Within HSE, a vanadium-on-zirconium substitution in monoclinic zirconium dioxide in P2_1/c, no. 14 (total magnetic moment 0 μB for q = +1 and 1 μB for q = 0) is found to have a generalised configuration coordinate offset ΔQ between the +1 and 0 charge states of 2.58 amu^½ Å and a largest shift in atomic position between the relaxed +1 and 0 charge states of 0.33 Å.

The point defect W_Al in sapphire (aluminum oxide) (total magnetic moment 0 μB for q = +3 and 1 μB for q = +2) was studied in r²SCAN (remark: a lower state was found), where its generalised configuration coordinate offset ΔQ between the +3 and +2 charge states equals 1.18 amu^½ Å and its largest shift in atomic position between the relaxed +3 and +2 charge states equals 0.11 Å.